Task: estimate the scalar-relativistic r²SCAN result for the isolated neutral Fe–In diatomic system (lowest electronic state found, positive if the In end is positive).
Answer: μ at 1.3 Å separation -2.03 D, μ at 1.4 Å separation -0.82 D, μ at 1.5 Å separation 0.02 D, μ at 1.6 Å separation -0.08 D, μ at 1.8 Å separation -0.24 D and μ at 2 Å separation -0.35 D

Task: estimate the ωB97M-V without VV10//ωB97X-D3(BJ) result for gaseous CH2=C=O (name: ketene).
Answer: electric dipole moment 1.45 D and orientationally averaged static electronic polarizability 4.30 Å3

Q: What does scalar-relativistic r²SCAN give for an isolated pair of neutral Si and Ru atoms (lowest electronic state found, positive if the Ru end is positive)?
A: The μ at 1.1 Å separation is 2.40 D, the μ at 1.2 Å separation is 1.25 D, the μ at 1.3 Å separation is 0.39 D, the μ at 1.4 Å separation is 0.05 D, the μ at 1.5 Å separation is -0.27 D and the μ at 1.6 Å separation is 0.21 D.

Q: What does scalar-relativistic r²SCAN give for an isolated pair of neutral He and Nb atoms (lowest electronic state found, positive if the Nb end is positive)?
A: The μ at 0.3 Å separation is 0.50 D, the μ at 0.35 Å separation is 0.58 D, the μ at 0.4 Å separation is 0.67 D, the μ at 0.45 Å separation is 0.79 D, the μ at 0.5 Å separation is 0.91 D and the μ at 0.6 Å separation is 1.12 D.

Task: estimate the ωB97M-V without VV10//ωB97X-D3(BJ) result for gaseous TiCl2(OH) (name: dichloro(hydroxo)titanium).
Answer: electric dipole moment 3.04 D

Task: estimate the ωB97X-D3(BJ) result for gaseous Nb(CH3O)Cl4.
Answer: electric dipole moment 4.35 D

Q: What does ωB97M-V without VV10//ωB97X-D3(BJ) give for gaseous InH2(OH2) (name: aquadihydridoindium)?
A: The electric dipole moment is 2.94 D.

Task: estimate the PBE0-D3(BJ) result for gaseous [InMe2F]2.
Answer: electric dipole moment 0.01 D, energy of the highest-lying occupied molecular orbital -7.46 eV, calculated HOMO-LUMO energy gap 6.85 eV, ZPVE 385.1 kJ mol⁻¹, standard absolute molar entropy, 298 K 555 J/(mol K) and harmonic frequency of the mode with the highest IR intensity 388 cm⁻¹

Q: What does scalar-relativistic r²SCAN give for the isolated neutral Te–W diatomic system (lowest electronic state found, positive if the W end is positive)?
A: The μ at 1.5 Å separation is -0.29 D, the μ at 1.6 Å separation is 0.63 D, the μ at 1.8 Å separation is 1.00 D, the μ at 2 Å separation is 1.18 D, the μ at 2.2 Å separation is 2.58 D and the μ at 2.4 Å separation is 3.17 D.

Q: What does ωB97M-V without VV10//ωB97X-D3(BJ) give for gaseous SbCl (name: antimony monochloride)?
A: The electric dipole moment is 2.08 D.

Q: What does ωB97M-V without VV10//ωB97X-D3(BJ) give for gaseous Ga(OH)2 (name: dihydroxogallium)?
A: The electric dipole moment is 3.07 D.

Q: What does PBE0-D3(BJ) give for gaseous WO(OEt)4?
A: The electric dipole moment is 2.32 D, the energy of the highest-lying occupied molecular orbital is -7.92 eV, the calculated HOMO-LUMO energy gap is 6.04 eV, the ZPVE is 749.9 kJ mol⁻¹, the standard absolute molar entropy, 298 K is 608 J/(mol K) and the harmonic frequency of the mode with the highest IR intensity is 1132 cm⁻¹.

Task: estimate the PBE0-D3(BJ) result for gaseous Ga(thd)3 (thd: 2,2,6,6-tetramethyl-3,5-heptanedionato).
Answer: electric dipole moment 1.43 D, energy of the highest-lying occupied molecular orbital -6.52 eV, calculated HOMO-LUMO energy gap 5.36 eV, ZPVE 2228.5 kJ mol⁻¹, standard absolute molar entropy, 298 K 1098 J/(mol K) and harmonic frequency of the mode with the highest IR intensity 1574 cm⁻¹

Q: What does PBE0-D3(BJ) give for gaseous [Mg(SiMe3)2]2?
A: The electric dipole moment is 0.62 D, the energy of the highest-lying occupied molecular orbital is -5.58 eV, the calculated HOMO-LUMO energy gap is 3.77 eV, the ZPVE is 1167.7 kJ mol⁻¹, the standard absolute molar entropy, 298 K is 916 J/(mol K) and the harmonic frequency of the mode with the highest IR intensity is 852 cm⁻¹.

Task: estimate the ωB97X-D3(BJ) result for gaseous Mo(CH3O)(OH)Cl4.
Answer: electric dipole moment 2.38 D

Q: What does ωB97M-V without VV10//ωB97X-D3(BJ) give for gaseous GaCl(NMe2)2 (name: chlorobis(dimethylamido)gallium)?
A: The electric dipole moment is 2.51 D.

Task: estimate the scalar-relativistic r²SCAN result for an isolated pair of neutral V and Rh atoms (lowest electronic state found, positive if the Rh end is positive).
Answer: μ at 0.6 Å separation -2.56 D, μ at 0.7 Å separation -2.11 D, μ at 0.8 Å separation -2.03 D, μ at 0.9 Å separation -2.25 D, μ at 1 Å separation -2.51 D and μ at 1.1 Å separation -2.55 D

Task: estimate the ωB97M-V without VV10//ωB97X-D3(BJ) result for gaseous Ru(PhEt) (name: (ethylbenzene)ruthenium).
Answer: electric dipole moment 0.56 D

Task: estimate the scalar-relativistic r²SCAN result for an isolated pair of neutral Rb and La atoms (lowest electronic state found, positive if the La end is positive).
Answer: μ at 0.35 Å separation -4.23 D, μ at 0.4 Å separation -0.09 D, μ at 0.45 Å separation -1.03 D, μ at 0.5 Å separation -0.97 D, μ at 0.6 Å separation -0.80 D and μ at 0.7 Å separation 0.14 D

Q: What does scalar-relativistic r²SCAN give for the isolated neutral Ti–V diatomic system (lowest electronic state found, positive if the V end is positive)?
A: The μ at 0.2 Å separation is 0.41 D, the μ at 0.25 Å separation is 0.41 D, the μ at 0.3 Å separation is -0.68 D, the μ at 0.35 Å separation is -0.74 D, the μ at 0.4 Å separation is -0.77 D and the μ at 0.45 Å separation is -0.80 D.

Task: estimate the ωB97M-V without VV10//ωB97X-D3(BJ) result for gaseous HfCp2(OH)2 (name: bis(cyclopentadienyl)dihydroxohafnium).
Answer: electric dipole moment 1.26 D

Q: What does scalar-relativistic r²SCAN give for the isolated neutral Se–Xe diatomic system (lowest electronic state found, positive if the Xe end is positive)?
A: The μ at 3.5 Å separation is 0.61 D.

Task: estimate the ωB97M-V without VV10//ωB97X-D3(BJ) result for gaseous MoBr3 (name: molybdenum tribromide).
Answer: electric dipole moment 0.00 D

Task: estimate the scalar-relativistic r²SCAN result for the isolated neutral H–Co diatomic system (lowest electronic state found, positive if the Co end is positive).
Answer: μ at 0.6 Å separation 1.15 D, μ at 0.7 Å separation 1.22 D, μ at 0.8 Å separation 1.24 D, μ at 0.9 Å separation 1.42 D, μ at 1 Å separation 1.79 D and μ at 1.1 Å separation 1.93 D

Task: estimate the ωB97M-V without VV10//ωB97X-D3(BJ) result for gaseous GaH3(NMe3) (name: trihydrido(trimethylamine)gallium).
Answer: electric dipole moment 4.73 D

Q: What does scalar-relativistic r²SCAN give for an isolated pair of neutral Co and Kr atoms (lowest electronic state found, positive if the Kr end is positive)?
A: The μ at 0.25 Å separation is 3.13 D, the μ at 0.3 Å separation is 2.99 D, the μ at 0.35 Å separation is 1.43 D, the μ at 0.4 Å separation is 3.80 D, the μ at 0.45 Å separation is 3.33 D and the μ at 0.5 Å separation is 2.36 D.

Task: estimate the PBE0-D3(BJ) result for gaseous [ZnCl(OAc)]2.
Answer: electric dipole moment 0.01 D, energy of the highest-lying occupied molecular orbital -8.39 eV, calculated HOMO-LUMO energy gap 7.37 eV, ZPVE 278.6 kJ mol⁻¹, standard absolute molar entropy, 298 K 556 J/(mol K) and harmonic frequency of the mode with the highest IR intensity 1521 cm⁻¹

Q: What does scalar-relativistic r²SCAN give for the isolated neutral Ni–Sr diatomic system (lowest electronic state found, positive if the Sr end is positive)?
A: The μ at 1.2 Å separation is 4.40 D, the μ at 1.3 Å separation is 4.46 D, the μ at 1.4 Å separation is 4.43 D, the μ at 1.5 Å separation is 4.39 D, the μ at 1.6 Å separation is 4.37 D and the μ at 1.8 Å separation is 4.45 D.

Q: What does rev-vdW-DF2 give for gaseous Zr(C8H11)2Cl2 (C8H11 has SMILES Cc1c[c-](C)cc1C) (from the crystal with space group C2/c, 2 formula units per primitive cell)?
A: The electric dipole moment is 4.46 D, the average Zr–Cl bond length is 2.436 Å and the average Zr–C bond length is 2.541 Å.

Task: estimate the scalar-relativistic r²SCAN result for the isolated neutral P–Mo diatomic system (lowest electronic state found, positive if the Mo end is positive).
Answer: μ at 0.2 Å separation 1.48 D, μ at 0.25 Å separation 0.49 D, μ at 0.3 Å separation -0.40 D, μ at 0.35 Å separation -1.11 D, μ at 0.4 Å separation -0.38 D and μ at 0.45 Å separation -0.24 D

Task: estimate the ωB97M-V without VV10//ωB97X-D3(BJ) result for gaseous GaF3(py) (name: trifluoro(pyridine)gallium).
Answer: electric dipole moment 9.09 D

Q: What does ωB97M-V without VV10//ωB97X-D3(BJ) give for gaseous RuF2(OH) (name: difluoro(hydroxo)ruthenium)?
A: The electric dipole moment is 1.23 D.